DFT results

gas-phase ligand-exchange reaction PtF6 + BCl3 → PtClF5 + BCl2F by PW6B95-D3(BJ)//ωB97X-D3(BJ) (remark: not checked against measurements; strong spin-orbit coupling is left out) → enthalpy of the transition state at 298 K relative to the separated reactants for step 1 of 2 on the triplet pathway -80.3 kJ mol⁻¹